We ran DFT (r2SCAN) on PbPd2O4 (space group I41/a) and found that its states at Fermi level with spin-orbit coupling is 0.45 per eV per atom. We ran DFT (r2SCAN) on V6IrSi (space group Pm-3) and found that its mean Bader basin volume (V) is 10.8 Å³, its mean Bader basin volume (Ir) is 22.2 Å³ and its mean Bader basin volume (Si) is 17.9 Å³. When Zr6Cu5Al (space group Immm) is calculated with DFT (r2SCAN), the states at the Fermi level is 0.71 per eV per atom. We ran DFT (r2SCAN) on LaPd2Ga (space group Pnma) and found that its mean Bader basin volume (La) is 21.4 Å³, its mean Bader basin volume (Pd) is 21.3 Å³ and its mean Bader basin volume (Ga) is 15.4 Å³.